Simulation summary

We ran r²SCAN on a (010)-oriented surface of SnSiO4 [P2_12_12, No. 18] (film 9.8 angstroms in thickness) and found that its EA is 4.89 eV.
When a (100)-oriented surface of Fe4Co [C2/m, No. 12] (film 10.5 angstroms in thickness) is calculated with r²SCAN (remark: doubtful), the electronic DOS in a window of about ±0.2 eV centered on the Fermi energy is 1.791 states/eV per atom.